Simulation summary

A neutral Pt vacancy in tetragonal CaPt4Si2 (No. 136) (28-atom cell, from the pure elements) was studied in AM05 (remark: doubtful: it includes the strain energy of another functional's geometry), where its defect formation energy equals 2.00 eV.
A neutral N vacancy (next to 2 Al and 2 Ga) in tetragonal GaAl2N3 (No. 119) (54-atom cell, from the pure elements) was studied in HSE06 (remark: doubtful: it includes the strain energy of another functional's geometry), where its defect formation energy equals 5.15 eV.
A neutral Nb vacancy in NbVP (P31m) (27-atom cell, from the pure elements) was studied in TM (remark: doubtful: it includes the strain energy of another functional's geometry), where its defect formation energy equals 3.41 eV.
Within HSE06, a neutral P-on-Ga antisite (site 4 of 4) in In2Ga6P7As (Cm) (32-atom cell, from the pure elements) (remark: doubtful: it includes the strain energy of another functional's geometry) is found to have a defect formation energy of 3.16 eV.